DFT results

[RPBE] MgZnO2 in R-3m, (0001)-plane biaxial strain: +1%: calculated band gap = 2.1 eV; vs experiment: Mg0.5Zn0.5O (alloy): band gap 4.5 eV (film, metastable solid solution)